First-principles data

compound & space group & functional & result \\
\hline
CdNaPSe$_{4}$ & I$\bar{4}$ & HSE & calculated minimum direct band gap 3.23 eV; calculated E$_{g}$^SOC 2.95 eV \\
K3GdSb2O6 & P-3m1 & HSE & calculated minimum direct band gap 4.23 eV; calculated E$_{g}$^SOC 3.77 eV \\
CH$_{6}$F$_{6}$N$_{3}$P & R$\bar{3}$m & HSE & calculated minimum direct band gap 7.14 eV; calculated E$_{g}$^SOC 7.09 eV \\
C$_{11}$H$_{16}$N$_{2}$O$_{2}$SiW & P$\bar{1}$ & HSE & calculated minimum direct band gap 3.10 eV; calculated E$_{g}$^SOC 3.06 eV; calculated direct band gap with SOC 3.08 eV \\
AgSbSiO$_{5}$ & Pnna & HSE & calculated minimum direct band gap 3.61 eV; calculated E$_{g}$^SOC 3.55 eV; calculated direct band gap with SOC 3.56 eV \\
SnNaCs$_{2}$OF$_{5}$ & I4mm & HSE & calculated minimum direct band gap 4.62 eV; calculated E$_{g}$^SOC 4.62 eV; calculated direct band gap with SOC 4.62 eV \\
AuSe$_{2}$Br & Cm & HSE & calculated minimum direct band gap 0.50 eV; calculated E$_{g}$^SOC 0.05 eV; calculated direct band gap with SOC 0.52 eV \\
Li4Be3(PO4)3Cl & P-43n & HSE & calculated minimum direct band gap 8.17 eV; calculated E$_{g}$^SOC 8.16 eV \\
AlAuK$_{2}$Cl$_{6}$ & C2 & HSE & calculated minimum direct band gap 5.61 eV; calculated E$_{g}$^SOC 5.09 eV; calculated direct band gap with SOC 5.35 eV \\
GaAgP$_{2}$S$_{6}$ & C2 & HSE & calculated minimum direct band gap 2.36 eV; calculated E$_{g}$^SOC 1.99 eV \\
Li5PuO5 & C2/m & HSE & calculated minimum direct band gap 3.08 eV \\
ScHfV2O6 & P1 & HSE & calculated minimum direct band gap 1.78 eV; calculated E$_{g}$^SOC 1.71 eV \\